DFT-r2SCAN gives tetragonal FeRh₃Al₂ in P4/mmm (+1.5% uniaxial deformation along [100]) a volume of 13.3 Å³ per atom.
DFT-r2SCAN predicts that trigonal WVSi₂C₄ in P3m1 has a lowest optical phonon at the zone centre (negative if imaginary) of 93.50 cm⁻¹.
HSE12s predicts that triclinic Sn₂Ge₂RuP₄ in P1 has a volume of 19.8 Å³ per atom.
r2SCAN+D4 gives Li4AuBr5 in R3m a computed smallest direct gap of 1.725 eV.